{"formula": "diamond (carbon)", "case": "substitutional Os (OsC), charge +1, spin 1/2, about D2d symmetry, nucleus: C with 4 C at 1.52 to 1.56 Å, 2.58 Å from the atom with the most spin, mean of 4 alike", "xc": "DFT-HSE06", "¹³C hyperfine tensor eigenvalue with the smallest absolute value [MHz]": 32.5, "A(¹³C) principal value (second largest in magnitude) [MHz]": 32.6, "¹³C hyperfine principal value A_zz (largest in magnitude) [MHz]": 45.0, "core-polarization correction to the ¹³C Fermi-contact hyperfine coupling [MHz]": -3.33}
{"formula": "4H-carborundum", "case": "Ir interstitial (Ir_i), 4H polytype, charge +2, spin 1/2, about Cs symmetry, nucleus: C with 4 Si at 1.86 to 2.04 Å and 1 Ir at 2.22 Å, 2.22 Å from the atom with the most spin", "xc": "DFT-HSE06", "remark": "this charge is never the stable one; sensitive to the k-mesh", "¹³C hyperfine tensor eigenvalue with the smallest absolute value [MHz]": 27.8, "A(¹³C) principal value (second largest in magnitude) [MHz]": 28.3, "¹³C hyperfine principal value A_zz (largest in magnitude) [MHz]": 45.4, "core-polarization correction to the ¹³C Fermi-contact hyperfine coupling [MHz]": -4.53}
{"formula": "h-BN", "sg": "P63/mmc", "case": "C on B's site next to N on B's site, at the measured lattice, charge 0, spin 1/2, about C1 symmetry, nucleus: C with 3 N at 1.28 to 1.42 Å, part of the defect, 2.89 Å from the atom with the most spin", "xc": "DFT-HSE06", "¹³C hyperfine tensor eigenvalue with the smallest absolute value [MHz]": 0.10, "A(¹³C) principal value (second largest in magnitude) [MHz]": 1.69, "¹³C hyperfine principal value A_zz (largest in magnitude) [MHz]": 11.7, "core-polarization correction to the ¹³C Fermi-contact hyperfine coupling [MHz]": -4.38}
{"formula": "HfO2", "sg": "Pca21", "case": "C on O's site next to C on O's site, charge +1, spin 1/2, on the O site with 4 Hf at a mean 2.18 Å and the O site with 4 Hf at a mean 2.18 Å, about C1 symmetry, nucleus: C with 1 C at 1.31 Å and 4 Hf at 2.23 to 2.58 Å, part of the defect and with the most spin", "xc": "DFT-HSE06", "remark": "the electron may be partly the host's own", "¹³C hyperfine tensor eigenvalue with the smallest absolute value [MHz]": -21.5, "A(¹³C) principal value (second largest in magnitude) [MHz]": -21.9, "¹³C hyperfine principal value A_zz (largest in magnitude) [MHz]": 62.6, "core-polarization correction to the ¹³C Fermi-contact hyperfine coupling [MHz]": -31.0}